Simulation summary

* AuAg4In in C2/m: DFT (r2SCAN) density of states within about 0.2 eV of the Fermi level 0.291 states/eV per atom
* IrCu, (110) film, approximately 8 Å in thickness, {110}-oriented with respect to the parent tetragonal axes: DFT (r2SCAN) density of states within about 0.2 eV of the Fermi level 1.035 states/eV per atom
* Y6Sb5Se in C2/m, (010) surface, 19.2 Å film: DFT (r2SCAN) density of states within about 0.2 eV of the Fermi level 0.273 states/eV per atom
* BaAg2Sn2 in I4/mmm, (100) surface plane, 9.6 Å slab: DFT (PBEsol) density of states within about 0.2 eV of the Fermi level 0.467 states/eV per atom
* V6Mo, (100) film, about 9 Å thick ({332} on the underlying cubic axes): DFT (PBEsol) density of states within about 0.2 eV of the Fermi level 1.377 states/eV per atom
* Co3Cu2Al8 in Cmmm, (110) surface plane, 6.5 Å slab: DFT (PBEsol) density of states within about 0.2 eV of the Fermi level 0.578 states/eV per atom
* BaAl2Ge2 in I4/mmm, (100) surface plane, 6.4 Å slab: DFT (r2SCAN) (remark: doubtful) density of states within about 0.2 eV of the Fermi level 0.419 states/eV per atom
* La2ScAg in P4mm, (110) surface plane, 20.1 Å slab: WC density of states within about 0.2 eV of the Fermi level 1.375 states/eV per atom
* Au3Cu2 in C2/m, (001) surface plane, 13.4 Å slab: hybrid DFT (HSE06) density of states within about 0.2 eV of the Fermi level 0.249 states/eV per atom
* Zr2TiAl3 in P63/mmc, (10-10) surface plane, 14.0 Å slab: HSE03 density of states within about 0.2 eV of the Fermi level 0.805 states/eV per atom
* CdSn4Te5 in I4/m, (100) surface plane, 14.8 Å slab: DFT (PBEsol) density of states within about 0.2 eV of the Fermi level 0.110 states/eV per atom
* RuCo5Ni in R3m, (11-20) surface plane, 3.8 Å slab: DFT (r2SCAN) density of states within about 0.2 eV of the Fermi level 1.057 states/eV per atom, spin polarisation near the Fermi level -57.91 %, largest spin moment on one atom 2.155 μB
* PdSnSe2, (11-20) film, around 8 Å in thickness, indices relative to the ordered structure's axes, outermost Sn exchanged for Pb: DFT (r2SCAN) density of states within about 0.2 eV of the Fermi level 0.609 states/eV per atom
* Ca2Cu2Ga, (100) film, thickness ≈ 8 Å, Ba substituted for the outermost Ca: GAM density of states within about 0.2 eV of the Fermi level 0.689 states/eV per atom
* ordered In0.5Al0.5S in C2/m: hybrid DFT (HSE06) density of states within about 0.2 eV of the Fermi level 0.021 states/eV per atom
* Y2Rh2Au in P4/mbm, (100) surface plane, 7.1 Å slab: DFT (r2SCAN) density of states within about 0.2 eV of the Fermi level 0.602 states/eV per atom
* Ta6Ni7 in R-3m, (10-11) surface, 12.3 Å film: DFT (r2SCAN) density of states within about 0.2 eV of the Fermi level 0.980 states/eV per atom
* ordered ZrNi2In0.5Ga0.5 in P-3m1: DFT (r2SCAN) density of states within about 0.2 eV of the Fermi level 0.606 states/eV per atom
* Au3AgSn2 in Cmcm, (010) surface plane, 7.6 Å slab: DFT (PBEsol) density of states within about 0.2 eV of the Fermi level 0.401 states/eV per atom
* SnSbTe3 in P21/m, sheet, 2-layer stack: r²SCAN+rVV10 density of states within about 0.2 eV of the Fermi level 0.468 states/eV per atom
* Mg3Y3Cu2Ga in P-62m: DFT (r2SCAN) (remark: doubtful) density of states within about 0.2 eV of the Fermi level 0.617 states/eV per atom
* TaPdZn2 in P4/mmm, (110) surface plane, 6.1 Å slab: HSE12 (remark: doubtful: the k-mesh, or the interpolation on it, may be too coarse) density of states within about 0.2 eV of the Fermi level 0.521 states/eV per atom
* Ba4Rh2AuZn in P-6m2: DFT (r2SCAN) density of states within about 0.2 eV of the Fermi level 0.785 states/eV per atom
* Zr2TiNbN4 in P-6m2, (11-20) surface plane, 4.6 Å slab: DFT (r2SCAN) density of states within about 0.2 eV of the Fermi level 0.717 states/eV per atom
* RuIr3 in P4/mmm, (110) surface plane, 9.5 Å slab: DFT-LDA (remark: doubtful) density of states within about 0.2 eV of the Fermi level 1.007 states/eV per atom
* In3AsS2 in Immm, (010) surface plane, 11.1 Å slab: DFT (PBEsol) (remark: doubtful) density of states within about 0.2 eV of the Fermi level 0.220 states/eV per atom
* CoNiCu3 in I4mm, (110) surface plane, 5.3 Å slab: DFT (PBEsol) density of states within about 0.2 eV of the Fermi level 0.905 states/eV per atom, spin polarisation near the Fermi level -61.69 %, largest spin moment on one atom 1.879 μB
* Y3Sb2Te in P-3m1, (10-10) surface plane, 11.2 Å slab: DFT (PBEsol) density of states within about 0.2 eV of the Fermi level 0.713 states/eV per atom
* RuNbO4 in P-421m, (100) surface plane, 9.6 Å slab: DFT (PBEsol) density of states within about 0.2 eV of the Fermi level 0.383 states/eV per atom
* YFeSi in P4/nmm, (100) surface plane, 6.0 Å slab: AM05 density of states within about 0.2 eV of the Fermi level 1.011 states/eV per atom, spin polarisation near the Fermi level -27.27 %, largest spin moment on one atom 1.329 μB
* Se in Pm-3m, (111) surface, 16.1 Å film: r²SCAN+D3(BJ)-ATM (remark: doubtful) density of states within about 0.2 eV of the Fermi level 0.530 states/eV per atom
* FeCoPt2 in Cm, (010) surface plane, 4.0 Å slab: hybrid DFT (HSE06) density of states within about 0.2 eV of the Fermi level 0.331 states/eV per atom, spin polarisation near the Fermi level -29.69 %, largest spin moment on one atom 3.554 μB